formula  symmetry  method  remark  orientationally averaged effective hole mass (harmonic average) [m_e]
LuTa₃O₉  P2₁/m  GGA-PBEsol  doubtful  1.120